First-principles data

formula	case	method	remark	result
amorphous InGaZnO4 of low density (5.53 g/cm³)	Ga atom (bonded to 5 O at 1.89 to 2.10 Å), defect-free, quenched sample 1	DFT-r2SCAN	such values missed their lab check; a learned potential made the glass	C_Q (e²qQ/h) of ⁷¹Ga 12.0 MHz; EFG asymmetry parameter η 0.78
the reaction CH3C* → CH2C* + H* on Ni/Si-terminated NiSi(111)	-	harmonic transition-state theory on rev-vdW-DF2	this method missed its lab check on barriers	lg(k_fwd/s⁻¹) at 200 °C 4.4; lg(k_fwd/s⁻¹) at 300 °C 5.8; lg(k_fwd/s⁻¹) at 400 °C 6.8; 300 °C reverse rate constant per site at unit coverages, log10(k/s⁻¹) 3.6